Calculated properties

Crystal	Symmetry	System	Method	Spread of the adsorption energy of H over BEEF-vdW's ensemble [eV]
LaCo2Ge2	I4/mmm	(103) surface	the study of adsorption in BEEF-vdW (on RPBE's structures)	0.11